r2SCAN+rVV10 gives CrPoI in P-3m1, #164 a density of 7.04 g/cm³, an energy above competing phases of -34 meV/atom and a cohesive energy of 2.97 eV/atom. r2SCAN+rVV10 predicts that Li2C2O4·10H2O in P-1, #2 has a density of 1.62 g/cm³, an energy above competing phases of 36 meV/atom and a cohesive energy of 3.96 eV/atom. DFT-r2SCAN predicts that the platinum gallium silicide PtGaSi2 in R-3m, #166 has a density of 7.48 g/cm³, an energy above competing phases of 44 meV/atom, a cohesive energy of 4.85 eV/atom and a states at Fermi level of 0.24 per eV per atom. DFT-r2SCAN predicts that the lanthanum chromium cobalt silicide LaCrCo8Si4 in I4/mcm, #140 has a density of 7.35 g/cm³, an energy above competing phases of 63 meV/atom, a cohesive energy of 4.90 eV/atom and a states at Fermi level of 0.36 per eV per atom. DFT-r2SCAN gives the silver platinum gold oxide AgPtAuO2 in P2/m, #10 a density of 13.04 g/cm³, an energy above competing phases of 48 meV/atom, a cohesive energy of 3.89 eV/atom and a states at Fermi level of 0.18 per eV per atom. r2SCAN+rVV10 gives the tin iridium oxide SnIrO4 in Cmmm, #65 a density of 9.11 g/cm³, an energy above competing phases of 96 meV/atom, a cohesive energy of 5.12 eV/atom and a states at Fermi level of 0.14 per eV per atom. r2SCAN+rVV10 gives the bismuth molybdenum oxide BiMo2O7 in Pnma, #62 a density of 6.29 g/cm³, an energy above competing phases of -2 meV/atom, a cohesive energy of 5.43 eV/atom and a states at Fermi level of 0.12 per eV per atom. DFT-r2SCAN gives Cu2CdO4 in Fd-3m a density of 6.40 g/cm³, an energy above competing phases of 90 meV/atom and a cohesive energy of 3.67 eV/atom. DFT-r2SCAN predicts that LaZrO2 in P1 has a density of 6.50 g/cm³, an energy above competing phases of 92 meV/atom, a cohesive energy of 6.78 eV/atom and a states at Fermi level of 0.16 per eV per atom. r2SCAN+U gives NaNiMn12Fe3W6O36 in P1 a density of 6.34 g/cm³ and an energy above competing phases of 71 meV/atom. DFT-r2SCAN gives Re4OsC in R-3m a density of 20.05 g/cm³, an energy above competing phases of 301 meV/atom, a cohesive energy of 7.43 eV/atom and a states at Fermi level of 0.71 per eV per atom. DFT-r2SCAN gives the zirconium chromium silicide Zr2Cr3Si5 in Ibam, #72 a density of 5.43 g/cm³, an energy above competing phases of 144 meV/atom, a cohesive energy of 4.91 eV/atom and a states at Fermi level of 0.29 per eV per atom. DFT-r2SCAN predicts that lithium iodide (LiI) in P63mc, #186 has a density of 3.37 g/cm³, an energy above competing phases of -951 meV/atom and a cohesive energy of 2.81 eV/atom. Measurements on LiI (Fm-3m) find a density of 4.06 g/cm³ (activated scintillator) and a cohesive energy of 544 kJ/mol (sum over several changes of state). r2SCAN+U predicts that the manganese tungsten oxide Mn2WO5 in Cc, #9 has a density of 6.47 g/cm³ and an energy above competing phases of 46 meV/atom. DFT-r2SCAN gives Bi2MgO6 in P42/mnm a density of 7.81 g/cm³, an energy above competing phases of 16 meV/atom and a cohesive energy of 3.95 eV/atom. r2SCAN+rVV10 gives LaYSiS5 in P212121, #19 a density of 3.60 g/cm³, an energy above competing phases of 73 meV/atom and a cohesive energy of 5.40 eV/atom. r2SCAN+rVV10 predicts that Al2TeS4 in P-1, #2 has a density of 3.09 g/cm³ and a cohesive energy of 4.03 eV/atom. r2SCAN+rVV10 predicts that Ru2SO6 in P1, #1 has a density of 5.02 g/cm³, an energy above competing phases of 64 meV/atom, a cohesive energy of 4.89 eV/atom and a states at Fermi level of 0.21 per eV per atom. r2SCAN+rVV10 gives LiGaP4O12 in Pbcn, #60 a density of 2.84 g/cm³, an energy above competing phases of 8 meV/atom and a cohesive energy of 5.31 eV/atom. r2SCAN+rVV10 gives mercury(II) iodide (HgI2) in P-3m1, #164 a density of 6.95 g/cm³, an energy above competing phases of 38 meV/atom and a cohesive energy of 1.51 eV/atom. Measurements on HgI2 (P42/nmc) find a cohesive energy of 1.31 eV per atom (heats of formation). Measurements on HgI2 (α, tetragonal, P42/nmc) find a density of 6.4 g/cm³. DFT-r2SCAN gives LiSiBO4 in Pc, #7 a density of 2.77 g/cm³, an energy above competing phases of -6 meV/atom and a cohesive energy of 6.17 eV/atom. r2SCAN+rVV10 predicts that SnSb2Se3S in Pnma has a density of 5.42 g/cm³, an energy above competing phases of 20 meV/atom and a cohesive energy of 3.23 eV/atom. r2SCAN+rVV10 predicts that ScSbN in I4/mmm has a density of 5.35 g/cm³, an energy above competing phases of 282 meV/atom, a cohesive energy of 5.16 eV/atom and a states at Fermi level of 0.19 per eV per atom. DFT-r2SCAN predicts that the chromium manganese boride CrMn4B3 in I4/mcm, #140 has a density of 6.79 g/cm³, an energy above competing phases of 62 meV/atom, a cohesive energy of 4.66 eV/atom and a states at Fermi level of 0.52 per eV per atom. DFT-r2SCAN predicts that AuGaZrO4 in P-1 has a density of 7.75 g/cm³, an energy above competing phases of 88 meV/atom and a cohesive energy of 5.61 eV/atom. DFT-r2SCAN predicts that Ni9N in P312 has a density of 8.83 g/cm³, an energy above competing phases of 42 meV/atom, a cohesive energy of 4.63 eV/atom and a states at Fermi level of 0.98 per eV per atom. DFT-r2SCAN gives HfAl in P4/mmm a density of 9.17 g/cm³, a cohesive energy of 5.37 eV/atom and a states at Fermi level of 0.649 per eV per atom. As measured, HfAl (Cmcm) has a density of 9.042 g/cm³ (X-ray). r2SCAN+U gives Mn8Al4B8PoO24S in P-42m a density of 3.83 g/cm³ and an energy above competing phases of 9 meV/atom. DFT-r2SCAN gives the strontium cobalt nitride SrCoN in Cmcm, #63 a density of 4.75 g/cm³, an energy above competing phases of 34 meV/atom and a cohesive energy of 4.33 eV/atom. DFT-r2SCAN predicts that the cobalt tin silicide CoSnSi2 in P2/c, #13 has a density of 5.80 g/cm³, an energy above competing phases of 69 meV/atom, a cohesive energy of 4.56 eV/atom and a states at Fermi level of 0.37 per eV per atom. DFT-r2SCAN gives potassium aurate(III) (KAuO2) in Pmna, #53 a density of 6.85 g/cm³, an energy above competing phases of 99 meV/atom and a cohesive energy of 3.31 eV/atom. As measured, KAuO2 (Pmmm) has a density of 7.06 g/cm³ (X-ray powder diffraction). r2SCAN+U predicts that MnInO2(BO3) in P21/c, #14 has a density of 5.41 g/cm³ and an energy above competing phases of 30 meV/atom.